At the HSE06 hybrid DFT level, Zn2SnS4 (P-42m) shows a formation energy of -0.68 eV/atom.